DFT results

Formula & Case & Method & Remark & Result \\
\hline
diamond (Fd-3m) with Bi on 1.56% of the C sites (2.8×10²¹ cm⁻³) & periodic array of neutral dopants, at the undoped r2SCAN lattice, no spin-orbit coupling & HSE06 on r2SCAN geometries & not checked against measurements & valence-band shift ΔEv relative to the undoped crystal, aligned at the host cores 0.301 eV; unfolded spectral weight of the valence band maximum 75 %; Bi character at the top of the valence band 10 %; CBM energy of the doped crystal relative to the pristine CBM, after alignment at the host cores -0.293 eV; unfolded spectral weight of the conduction band minimum 84 %; fraction of the conduction band edge state on bismuth 14 % \\
InGaZnO4:Se (R3m, 11.1% substitution on the Ga site, [Se] = 1.4×10²¹ cm⁻³) & crystal with Ga and Zn in separate layers, periodic array of neutral dopants, at the undoped r2SCAN lattice, site symmetry m, no spin-orbit coupling & HSE06 on r2SCAN geometries & not checked against measurements; another form is close in energy, and other methods may prefer it & valence-band shift ΔEv relative to the undoped crystal, aligned at the host cores -0.002 eV; unfolded spectral weight of the valence band maximum 72 %; Se character at the top of the valence band 0.2 %; exchange splitting of the valence band maximum (minority minus majority spin) 0.018 eV; CBM energy of the doped crystal relative to the pristine CBM, after alignment at the host cores 0.356 eV; unfolded spectral weight of the conduction band minimum 80 % \\